At the r2SCAN+rVV10 level, a free-standing (010) film of 6 cation layers cut from monoclinic (P21/c) HfO2 (bare) (remark: not checked against measurements) shows a mean cation Bader charge in cation layer 1 (counted from the surface, mean of both faces) of 2.61 e, a mean cation Bader charge in cation layer 2 (counted from the surface, mean of both faces) of 2.64 e and a mean cation Bader charge in cation layer 3 (counted from the surface, mean of both faces) of 2.65 e.

At the r2SCAN+rVV10 level, a free-standing (101) slab of polar orthorhombic (Pca21) Hf<sub>0.5</sub>Zr<sub>0.5</sub>O<sub>2</sub> with 8 cation layers (polar axis c, Hf and Zr in alternate planes, at +3% biaxial strain, with 1 × (OH⁻ added on the positive face and H⁺ added on the negative face) per 39 Å² cell) (remark: not checked against measurements) shows a mean cation Bader charge in cation layer 1 (counted from the polarization's positive face) of 2.63 e, a mean cation Bader charge in cation layer 2 (counted from the polarization's positive face) of 2.64 e, a mean cation Bader charge in cation layer 3 (counted from the polarization's positive face) of 2.67 e, a mean cation Bader charge in cation layer 4 (counted from the polarization's positive face) of 2.67 e, a mean cation Bader charge in cation layer 5 (counted from the polarization's positive face) of 2.68 e and a mean cation Bader charge in cation layer 6 (counted from the polarization's positive face) of 2.67 e.